Computed values

## (-111) face of bare monoclinic HfO<sub>2</sub>, ordered monolayer of the thiol C12H26S (R-SH → RS* + H*, R = dodecyl, H* on a surface anion), 2.29 molecules per nm², 1 per cell
BEEF-vdW on rev-vdW-DF2 geometries results
remark: not checked against measurements
per-molecule reaction energy ΔE<sub>r</sub> (from the uncoated surface and gaseous reactant, ΔE<sub>r</sub> < 0 favorable): -1.87 eV

## β-Si<sub>3</sub>N<sub>4</sub>(0001) with NH<sub>2</sub> and NH coverages of 6.0 and 6.0 nm⁻², band of the bend of NH bonded to two Si (mixed with the Si-N stretch of NH2 bonded to Si; the 3rd highest in wavenumber of 3 such; one mode per cell) at the reacting site after the step N-H* + SiMe2(NMe2)2 → N-SiMe2(NMe2)* + HNMe2, 1.5 nm² cell
GGA-PBEsol results
remark: such values missed their lab check in r2SCAN+rVV10; the product may have lower forms
ω<sub>harm</sub>: 906 cm^-1